DFT results

At the optB88-vdW level, CdAt2 in R-3m, #166 shows an atomic volume of 41 Å³/atom.
At the DFT (LDA) level, Mg2Cd4S3Se3 in P3m1, #156 (biaxial ε∥ = -1%, (0001) plane) shows an atomic volume of 25 Å³/atom.
According to DFT (LDA), LiCdN in R3m has an atomic volume of 13 Å³/atom.
According to MACE-MPA-0 (machine-learned potential), Mg3Zn3S2Se4 in Cm, #8 has an atomic volume of 24 Å³/atom.
According to DFT-r2SCAN, HfRuRh2B in P4/mmm has an atomic volume of 14 Å³/atom.
According to DFT (LDA), MgGePN in I212121, #24 has an atomic volume of 16 Å³/atom.
According to DFT-PBEsol, Cu2CrScO4 in C2/m, #12 has an atomic volume of 12 Å³/atom.
According to r²SCAN-L, ordered Zr0.25Ti0.75TaSi in I4mm, #107 has an atomic volume of 17 Å³/atom.
According to MACE-MPA-0 (machine-learned potential), Ca2Pb3Bi2O2 in P-4m2, #115 has an atomic volume of 27 Å³/atom.
According to DFT-r2SCAN, ordered Zr0.5Hf0.5Ir3 in P4/mmm, #123 has an atomic volume of 15 Å³/atom.
According to DFT-HSE06, HfPd5 in Cmmm, #65 has an atomic volume of 16 Å³/atom.
At the PET-OMat-S (machine-learned potential) level, Cr3N in P6322, #182 (biaxial ε∥ = -1.5%, (0001) plane) shows an atomic volume of 10 Å³/atom.
At the MS1 level, YTiPdCu in F-43m shows an atomic volume of 18 Å³/atom.
At the DFT-r2SCAN level, L21 TaFe2Al (under an applied pressure of 16 GPa) shows an atomic volume of 12 Å³/atom.
According to DFT-r2SCAN, Pb2CdS2Se in Cm, #8 (biaxial ε∥ = +3%, (001) plane) has an atomic volume of 28 Å³/atom.
According to DFT-r2SCAN, PtSi2 in Fm-3m, #225 has an atomic volume of 16 Å³/atom.